First-principles data

## Ni2Se3 (No. 167), neutral Se vacancy defect (v_{Se}), nickel-rich, 30 atoms/cell
PBEsol results
energy of formation: 0.88 eV